SnSi5C6 [P3m1], +3% [11-20] uniaxial strain, lateral dimensions fixed
functional: DFT (PBE)
calculated min. direct gap: 2.484 eV